## Ca4MgS5 (Immm)
r²SCAN results
Fröhlich electron-phonon coupling parameter for holes: 3.28
hole polaron stabilization energy: 102 meV
h⁺ polaron eff. mass: 1.8 m0
mean energy of the longitudinal polar phonons: 30 meV

## Zr3HfO8 (No. 1)
r²SCAN results
dE_g/dT at room temperature: -0.67 meV/K
zero-point renormalization of the band gap: -524 meV
total bandgap shift (zero-point + thermal) at room temperature: -626 meV
thermal shift of the energy gap on going from 0 to 300 K: -102 meV
average electronic permittivity εel: 5.00